Calculated properties

[ωB97M-V/SMD//B3LYP-D4 with no outer waters] the aqueous conversion of [Ga(SO3)(H2O)5]⁺ (octahedral, singlet, ligand bound by 1 O) to [Ga(SO3)(H2O)4]⁺ (octahedral, singlet, ligand bound by 2 O), balanced by liquid water; ligand, in any protonation state: sulfite (remark: not checked against measurements): standard ΔG at 25 °C = 3.2 kJ mol⁻¹
[HSE06 on r²SCAN geometries] a-In–Ga–Zn–O with cation ratio In:Ga:Zn = 10:1:1, O atom (bonded to 3 In and 1 Zn; 3.93 Å from the defect) at an O vacancy (charge +2; the missing O was bonded to 4 In; nearest metals In at 2.2 Å, In at 2.5 Å, In at 2.6 Å, In at 2.6 Å and In at 3.7 Å) (remark: such values missed their lab check; a learned potential made the glass): ¹⁷O quadrupole coupling constant (C_Q) = 3.80 MHz